DFT results

With r2SCAN+rVV10, we obtain for a neutral Ga vacancy (V_Ga) in Zr6FeGa2 (space group P-62m, #189) (27-atom simulation cell) a DOS near EF (about ±0.4 eV) of 1.076 states/eV per atom.
With HISS, we obtain for Ti4Rh3 (space group R-3) a DOS near EF (about ±0.4 eV) of 0.665 states/eV per atom.
With HSEsol, we obtain for a neutral Ge vacancy (V_Ge) in Sr5Ge2Sb (space group Fmmm, #69) (32-atom simulation cell) a DOS near EF (about ±0.4 eV) of 0.351 states/eV per atom.
With DFT (r2SCAN), we obtain for La2IrPt3Ga4 (space group P-4m2, #115) a DOS near EF (about ±0.4 eV) of 0.536 states/eV per atom.
Calculations on a Ga dopant on a Ge site (Ga_Ge) (site 3 of 3) in La2Pt3AgGe4 (space group C222, #21) (site fraction 1/12) with optB88-vdW yield a DOS near EF (about ±0.4 eV) of 0.469 states/eV per atom.
With OFR2, we obtain for La6YSe8 (space group I4/mmm) a DOS near EF (about ±0.4 eV) of 0.518 states/eV per atom.
With r2SCAN+SOC, we obtain for an Au dopant on a Rh site (Au_Rh) (14-fold site) in Rh3Ga4 (space group R-3m, #166) (site fraction 1/12) a DOS near EF (about ±0.4 eV) of 0.369 states/eV per atom.
Calculations on a neutral Nb vacancy (V_Nb) (next to 4 Nb and 4 Ti) in TiNb3 (space group Fm-3m, #225) (32-atom simulation cell) with HSE03 yield a DOS near EF (about ±0.4 eV) of 1.322 states/eV per atom.
Calculations on Zr substituting for Ta (site 2 of 4) in Ta4Nb4AsP7 (space group Cm) (1 in 8) with HISS yield a DOS near EF (about ±0.4 eV) of 0.163 states/eV per atom.
Calculations on Ti2TaZn6 (space group P6/mmm) with hybrid DFT (HSE06) yield a DOS near EF (about ±0.4 eV) of 0.473 states/eV per atom.
Calculations on a Ti dopant on a Mn site (Ti_Mn) in Cu2Sb-type MnAlGe (site fraction 1/8) with DFT (LDA) yield a DOS near EF (about ±0.4 eV) of 0.415 states/eV per atom, a near-EF spin polarization of 14.33 %, a total spin moment per cell of 16 μ_B and a highest spin moment of any atom of 2.568 μ_B.
Calculations on a Sn dopant on a Cr site (Sn_Cr) in AlB2-type CrB2 (space group P6/mmm, #191) (site fraction 1/8) with DFT (LDA) yield a DOS near EF (about ±0.4 eV) of 0.674 states/eV per atom, a near-EF spin polarization of 28.82 %, a total spin moment per cell of 6.137 μ_B and a highest spin moment of any atom of 0.946 μ_B.
Calculations on a Ca dopant on a Ni site (Ca_Ni) in L12 Ni3Sn (x_Ca = 8.33%) with hybrid DFT (HSE06) yield a DOS near EF (about ±0.4 eV) of 0.376 states/eV per atom.
With rev-vdW-DF2, we obtain for a neutral Ir vacancy (V_Ir) in Mg3Ir2RhSn3 (space group P-62m, #189) (27-atom simulation cell) a DOS near EF (about ±0.4 eV) of 0.438 states/eV per atom.
With DFT-PBEsol, we obtain for Li substituting for Mg in MgCuIn4 (space group I4/mcm) (1 in 4) (remark: doubtful) a DOS near EF (about ±0.4 eV) of 0.316 states/eV per atom.
Calculations on an As dopant on a Si site (As_Si) in Co2ZrSi2 (space group I4/mmm, #139) (site fraction 1/10) with DFT (r2SCAN) yield a DOS near EF (about ±0.4 eV) of 0.516 states/eV per atom.
With r2SCAN+rVV10, we obtain for a Co dopant on a Rh site (Co_Rh) in RhPt5In2 (space group Pbam, #55) (site fraction 1/4) a DOS near EF (about ±0.4 eV) of 0.675 states/eV per atom, a near-EF spin polarization of 0.64 %, a total spin moment per cell of 2.393 μ_B and a highest spin moment of any atom of 2.178 μ_B.
Calculations on BaGa3Si (space group I4mm) with WC yield a DOS near EF (about ±0.4 eV) of 0.274 states/eV per atom.
Calculations on Zr4AuIn3 (space group P4/mmm, #123) with MS0 yield a DOS near EF (about ±0.4 eV) of 0.628 states/eV per atom.
With DFT (LDA), we obtain for a neutral C vacancy (V_C) in MgTi3C (space group Pm-3m, #221) (40-atom simulation cell) a DOS near EF (about ±0.4 eV) of 0.787 states/eV per atom.
Calculations on a neutral Mo vacancy (V_Mo) (site 1 of 3) in NbMo3S4Se4 (space group Pmm2, #25) (24-atom simulation cell) with rVV10 yield a DOS near EF (about ±0.4 eV) of 0.676 states/eV per atom.
With WC, we obtain for a neutral Au-on-Sn antisite (Au_Sn) in Au2CuSnTe4 (space group I-42m, #121) (32-atom simulation cell) a DOS near EF (about ±0.4 eV) of 0.479 states/eV per atom.
With hybrid DFT (HSE06), we obtain for Ge substituting for Sb in Pt4Pd3Sb (space group C2/m) (1 in 4) (remark: doubtful: the k-mesh, or the interpolation on it, may be too coarse) a DOS near EF (about ±0.4 eV) of 0.683 states/eV per atom.
Calculations on a neutral Co-on-Zn antisite (Co_Zn) in Y2CoZn (space group Fm-3m, #225) (32-atom simulation cell) with r2SCAN+rVV10 yield a DOS near EF (about ±0.4 eV) of 0.609 states/eV per atom, a near-EF spin polarization of 3.49 %, a total spin moment per cell of 5.54 μ_B and a highest spin moment of any atom of 1.528 μ_B.
Calculations on MnFe2Co4Pd2 (space group P3m1) with PBEsol+SOC yield a DOS near EF (about ±0.4 eV) of 1.148 states/eV per atom, a highest spin moment of any atom of 3.006 μ_B and a maximum absolute site-resolved orbital moment m_orb of 0.103 μ_B.
Calculations on a neutral Mg vacancy (V_Mg) (next to 8 Ca and 6 Mg) in Ca3Mg2Al (space group P2/m, #10) (48-atom simulation cell) with rev-vdW-DF2 yield a DOS near EF (about ±0.4 eV) of 0.665 states/eV per atom.
With DFT (LDA), we obtain for a Ge dopant on a Pb site (Ge_Pb) in Y3PbC (space group Pm-3m, #221) (site fraction 1/8) a DOS near EF (about ±0.4 eV) of 0.431 states/eV per atom.
Calculations on Zn substituting for Pt in CaPtIn5 (space group P4/mmm) (1 in 4) with DFT (r2SCAN) yield a DOS near EF (about ±0.4 eV) of 0.361 states/eV per atom.
Calculations on a neutral Sb vacancy (V_Sb) in CaCuSb (space group P6_3/mmc, #194) (24-atom simulation cell) with MVS yield a DOS near EF (about ±0.4 eV) of 0.174 states/eV per atom.
With hybrid DFT (HSE06), we obtain for Mn3TeO8 (space group C2/m, #12) (remark: not the ground state) a DOS near EF (about ±0.4 eV) of 0.003 states/eV per atom and a highest spin moment of any atom of 3.478 μ_B.
With MS0, we obtain for a Se dopant on a Bi site (Se_Bi) (site 3 of 3) in Y4SbBi3 (space group P2/c, #13) (site fraction 1/12) (remark: doubtful) a DOS near EF (about ±0.4 eV) of 0.177 states/eV per atom.
With HSE12s, we obtain for a neutral Ag vacancy (V_Ag) (site 2 of 3) in Ni6AuAg3In2 (space group P3m1, #156) (36-atom simulation cell) a DOS near EF (about ±0.4 eV) of 0.459 states/eV per atom.